## AlAs (Fm-3m), on the lattice of AlP
PET-MAD-S 1.6 (machine-learned potential) results
bulk modulus B: 143 GPa
measured: unstrained AlAs (F-43m): bulk modulus = 78.1 GPa

## alpha-molybdenum(IV) telluride, at 1.5 GPa
DFT-LDA results
direction-averaged hole mass mh (harmonic mean): 1.279 m0